{"compound": "CaBe₄CN₂", "space_group": "P3̄m1", "method": "DFT-r2SCAN", "enthalpy of formation [eV atom⁻¹]": -0.67}
{"compound": "Be2C", "space_group": "Fm-3m", "method": "DFT-r2SCAN", "density ρ [g/cm³]": 2.47, "energy above the lowest-energy combination of other phases [meV atom⁻¹]": -289, "cohesion energy [eV atom⁻¹]": 5.36, "experiment": "density = 2.4 g/cm³, cohesive energy = 5.12 eV per atom (cubic, atomization energy from thermochemical data at 298 K)"}